First-principles data

amorphous InGaZnO4 of low density (4.75 g/cm³), O atom (neighbours Ga at 1.84 Å (which has 4 O), In at 2.10 Å (4 O), In at 2.15 Å (6 O); 2.65 Å from the defect) at an O vacancy (charge 0; the missing O was bonded to 1 In, 1 Ga and 2 Zn; nearest metals Zn at 2.1 Å, Ga at 2.2 Å, In at 2.3 Å, Zn at 2.4 Å and Zn at 3.0 Å) by r²SCAN (remark: such values missed their lab check; a learned potential made the glass) -> C_Q(¹⁷O) 4.92 MHz, η_Q 0.28
fluorinated β-phase Ga2O3(010) with 11.6 F per square nanometre, reaction Ga(OCH3)2* + F* + Si(CH3)3(OCH3)(g) → Ga(OCH3)3* + SiF(CH3)3(g) at a top Ga atom (originally bonded to 3 F and 2 O), 1.37 nm² surface cell by RPBE//r2SCAN+rVV10 (remark: not checked against measurements; a state may be metastable; the surface is metastable, as it has a lower form) -> reaction energy ΔE for taking up the ligand 0.04 eV
amorphous multicomponent oxide with In, Ga and Zn cations in a mole ratio of 1:3:2, Zn atom (neighbours O at 1.91, 2.00 and 2.04 Å; nearest metal In at 3.05 Å; 1.99 Å from the defect) at an O vacancy (charge +1; the missing O was bonded to 1 In and 2 Zn; nearest metals In at 2.0 Å, Zn at 2.0 Å, Zn at 2.5 Å, In at 3.4 Å and In at 3.4 Å) by r²SCAN (remark: a learned potential made the glass; this form is never the stable one in HSE06) -> l = 0 component of the spin population in the atom's PAW augmentation sphere 0.031 electrons, on-site p spin magnetisation within the PAW radius 0.029 electrons, d-projected spin population within the atomic PAW sphere 0.007 electrons
transition state of the gas-phase silylation Al(CH3CH(CH3)O)(CH3)2 + Si2H6 → Al(SiH3)(CH3)2 + SiH3OCH(CH3)2, singlet pathway by ωB97X-D3(BJ) -> forming Si–O bond length 1.81 Å, Mayer bond order (MBO) of the Si–O bond being formed 0.64
CH3CH(CH3)CH3_ads → CH3CH(CH2)CH3_ads + H_ads on aluminum-terminated Al3Ti(110) by RPBE//rev-vdW-DF2 (remark: the reactant is unbound in this method, so this means little) -> forward barrier E_a,fwd, referenced to the adsorbed reactant 1.89 eV
gaseous ZnH(OtBu), name: (tert-butoxo)hydridozinc by ωB97M-V without VV10//ωB97X-D3(BJ) (remark: not checked against measurements) -> rotationally averaged electronic polarisability in the static limit 11.9 Å^3
near-interfacial oxygen vacancy in the GeO2/Ge(001) system, 1.9 Å into the amorphous GeO2 from interface 1, total charge 0, reaction: Ge-Ge + H2 → Ge-H + H-Ge by r²SCAN (remark: one path at one site in one model; not checked against measurements) -> initial-state energy relative to the isolated neutral site and gas-phase H2 0.16 eV, E_TS − E(site⁰) − E(H2, gas) 2.39 eV, E_FS relative to neutral site + H2(g) 0.65 eV
amorphous In-Zn oxide (In:Zn = 1:3), O atom (bonded to 4 Zn; 2.55 Å from the defect) at interstitial H (charge -1; as H on metal; nearest metals Zn at 1.7 Å, Zn at 1.7 Å, Zn at 2.6 Å, Zn at 2.6 Å and Zn at 2.7 Å) by LAK on r2SCAN geometries (remark: such values missed their lab check; a learned potential made the glass; usually not the lowest form at this charge) -> C_Q(¹⁷O) -1.30 MHz
rutile TiO2 with 1 Ti replaced by Sr and 1 oxygen vacancy in a supercell of 8 formula units, most stable configuration found, cell and ions fully relaxed, Cm symmetry by PBEsol (remark: not checked against measurements) -> calculated E_g 2.66 eV
CH3OH* → CH2OH* + H* on Mo(110) precovered with 6.2 Br/nm², surface cell area 1.12 nm² by harmonic transition-state theory on RPBE//rev-vdW-DF2 (remark: any barrier to entering the layer is left out) -> log10 of the reactive sticking coefficient at 300 °C, neglecting site blocking by the layer -14.3
Si(100)-(2×1), with one OH and one H on each dimer, and every OH on the same side of the row, band of the bend of OH bonded to Si (3 modes per cell) at the reacting site before the step O-H* + HfCl4 → O-HfCl3* + HCl, 1.2 nm² cell by r2SCAN+rVV10 -> mean harmonic wavenumber weighted by IR intensity 900 cm⁻¹, harmonic frequency ω of the deuterated analog (D for H) 658 cm⁻¹
the gas-phase dissociation ZnEt(NCO)⁻ → Zn(NCO) + C2H5⁻ by ωB97M-V//ωB97X-D3(BJ) (remark: not checked against measurements) -> D(0 K) 3.59 eV
splitting of the SiH2-Si bond by H2O at a (100)-type edge atom of a water-solvated ten-atom silicon cage with dangling bonds saturated by hydrogen, 3 additional explicit water molecules, pure water, direct pathway without an adduct by B3LYP-D4/C-PCM (remark: this method missed its lab check; rough, as its top isn't a saddle) -> ΔG at 25 °C from the lower to the upper of the two points defining the ωB97M-V barrier 143.1 kJ/mol
F-43m InAs containing 6.6×10²⁰ cm⁻³ of Si_As defects (3.7% of As sites), periodically repeated neutral impurity, at the pure host's r2SCAN+rVV10 lattice constants, SOC not included by r²SCAN (remark: the same calculation in HSE06 missed its lab check) -> calculated band gap change of the undoped host at the same hole concentration in a jellium background 0.012 eV, blue shift of the absorption edge of the undoped host at the same hole concentration in jellium 0.442 eV, hole effective mass from the plasma frequency (undoped host in jellium, same p) 0.482 m0, ħω_p (unscreened, undoped host with jellium background, equal hole density) 1.37 eV
decomposition of surface-bound CH2OH to surface-bound HCHO and hydrogen adatom on Pt(111) by rev-vdW-DF2 (remark: not checked against measurements) -> reaction energy E_rxn, non-interacting separate adsorbates 0.37 eV
isolated neutral Cd–Sn diatomic system, head-on impact, CM-frame energies, lowest electronic state obtained by scalar-relativistic CCSD(T) (remark: not checked against measurements) -> internuclear separation at closest approach for E = 1 eV 2.207 Å, internuclear separation at closest approach for E = 3 eV 2.028 Å, internuclear separation at closest approach for E = 10 eV 1.771 Å, internuclear separation at closest approach for E = 30 eV 1.515 Å, internuclear separation at closest approach for E = 100 eV 1.238 Å, internuclear separation at closest approach for E = 300 eV 0.982 Å